Computed values

vdW-DF2 predicts that AlMe3 adsorbed on bare Cu(110) (molecular adsorption, coverage 0.93 nm⁻²) (remark: the same calculation in r2SCAN+rVV10 missed its lab check; counts from the monomer, though the vapour can be largely dimers) has a ΔE_ads (negative means binding) of -0.48 eV.
TASK on r2SCAN geometries gives In-substituted SiGe (F-43m, 0.926% In occupancy on the Ge site, 2.2×10²⁰ cm⁻³) (periodically doped ordered alloy, neutral impurities, r2SCAN cell parameters from before doping, excluding SOC) (remark: not checked against measurements) a calculated band gap of the pristine host of 1.105 eV.
ωB97M(2)//PBE0-D3(BJ) gives the gas-phase reaction InEt → In + Et (remark: not checked against measurements; spin-orbit coupling is treated only roughly) a BDE at 298 K of 192.0 kJ/mol.
r2SCAN+rVV10 gives one scandium atom on free-standing graphene with a single carbon vacancy whose 3 rim atoms are replaced by nitrogen (initial adsorption site, periodic layer of 71 atoms per supercell) (remark: an electronic state is unsure) a work function on the side with the atom of 2.59 eV.